formula; case; functional; surface distortion energy [eV]; E_def(adsorbate) [eV]; interaction energy between the distorted adsorbate and distorted surface [eV]; nonlocal dispersion component of E_ads [eV]; ΔZPE of adsorption [eV]; maximum harmonic frequency of the adsorbate [cm-1]
ZrCl4 at the mono-H-terminated Ge(110) surface, one H per topmost Ge; coverage 0.74 × 10¹⁴ cm⁻², molecular state; r2SCAN+rVV10; 0.01; 0.05; -0.47; -0.29; 0.01; 414